Computed values

PBEsol gives Th2RuPdPb (No. 26) a V/N of 23.0 Å³/atom. r2SCAN+rVV10 predicts that Rb3Cu3Se2S (No. 63) (no spin) has a V/N of 30.9 Å³/atom. r2SCAN gives TlHf2TiS6 (P-62m) a V/N of 24.3 Å³/atom. r2SCAN+rVV10 gives BaInSiH (No. 156) a V/N of 23.0 Å³/atom. r2SCAN+U gives CrVO5 (No. 8) a V/N of 13.0 Å³/atom. r2SCAN predicts that HeTi4Al4 (No. 139) has a V/N of 15.1 Å³/atom. r2SCAN predicts that IrBe (Pm-3m) has a V/N of 10.8 Å³/atom. r2SCAN predicts that Na7Lu8CuS16 (Cm) has a V/N of 21.4 Å³/atom. r2SCAN+rVV10 gives Th2SnSi3 (Imm2) a V/N of 22.9 Å³/atom. r2SCAN gives NdNiSb (No. 129) a V/N of 22.5 Å³/atom. r2SCAN+rVV10 gives CsZr3TiN5 (No. 160) a V/N of 13.5 Å³/atom. PBE gives La2Fe (No. 136) a V/N of 29.5 Å³/atom.